Compound	Case	Method	Remark	Energy of the overall reaction per atom removed [eV]
α-AlF3(01-12) with one extra AlF3 formula unit	reaction Al* + 3 F* + 3 Hacnac(g) → Al(acnac)3(g) + 3 HF(g) (acnac = 4-iminopent-2-en-2-olate) at the added Al atom (originally bonded to 5 F), simulation cell with a 1.92 nm² cross-section parallel to the surface	rev-vdW-DF2//r2SCAN+rVV10	r2SCAN+rVV10 missed its lab check on which materials etch	2.66
CdF2(111)	reaction Cd* + 2 F* + 2 C2H6(g) → Cd vacancy + Cd(C2H5)2(g) + 2 HF(g) at a top Cd atom (originally bonded to 7 F), 1.50 nm² cell	HSE06-D3(BJ)//r2SCAN+rVV10	r2SCAN+rVV10 missed its lab check on which materials etch	5.69
fivefold-coordinated site on ScF3(100)	reaction Sc* + 3 F* + CH3COOH(g) → Sc vacancy + ScF2(CH3COO)(g) + HF(g) at a top Sc atom (originally bonded to 5 F), simulation cell with a 1.62 nm² cross-section parallel to the surface	ωB97M-V//r2SCAN+rVV10	r2SCAN+rVV10 missed its lab check on which materials etch; includes a rearrangement of the surface; the vacancy's form may be peculiar to r2SCAN+rVV10	4.99
Ni(111) with an adatom	reaction Ni* + 2 HCl(g) + CO(g) → NiCl2(CO)(g) + H2(g) at the added Ni atom (originally bonded to 3 Ni), simulation cell with a 1.30 nm² cross-section parallel to the surface	RPBE//r2SCAN+rVV10	not checked against measurements; another spin state is close in energy	-0.72